{"formula": "monoclinic HfO2", "case": "(In_Hf + V_O) complex, O site with Hf coordination number 3 and average bond distance 2.08 Å, supercell moment 0 μB for charge +1, 1 μB for charge 0", "xc": "DD-r2SCAN", "remark": "one charge is never the lowest (negative U); such values missed their lab check", "emission width at 0 K (electron capture at charge +1) [eV]": 0.50}
{"formula": "clean (110) surface of molybdenum", "case": "reaction TaCl5 → TaCl4* + Cl* at a full inhibitor layer of aniline (bound by aniline → C6H6N* + ½ H2; 2.6 per nm²), less one molecule per cell,, supercell area of 1.54 nm²", "xc": "optB88-vdW//r2SCAN+rVV10", "remark": "not checked against measurements", "transition-state energy (relative to the separated reactants) [eV]": -2.67, "activation barrier (from the adsorbed state) [eV]": 0.76, "reaction energy (from the separated reactants to the adsorbed products) [eV]": -2.86}